Calculations on polar orthorhombic Hf0.5Zr0.5O2 (space group 29) with cation-site Sm at 12.5% and compensating O vacancies on 3.12% of the O sublattice (zero stress, single Hf14Zr14Sm4O62 SQS, single domain, axis 1 ∥ long axis, axis 3 ∥ P (fluorite reference)) with r²SCAN+rVV10 (remark: not checked against measurements; the polar phase is strongly distorted) yield a piezo coefficient d31 of 0.8 pm/V, a piezo coefficient d32 of -1.6 pm/V, a piezo coefficient d15 of 3.9 pm/V and a piezo coefficient d24 of 11.7 pm/V.

With HSE06 hybrid DFT, we obtain for polar orthorhombic (Pca21) ZrO2 with Gd on 18.8% of the cation sites and compensating vacancies on 4.69% of the O sites (stress-free, one quasi-random Zr26Gd6O61 cell, single domain, axis 1 the long one and 3 along the polarization as counted from fluorite) (remark: not checked against measurements; the polar phase is strongly distorted; a more distorted form of the stress-free polar phase is lower; linear only in small strains) a piezo coefficient d31 of 0.6 pm/V, a piezo coefficient d32 of -1.2 pm/V, a piezo coefficient d15 of 2.0 pm/V and a piezo coefficient d24 of 11.1 pm/V.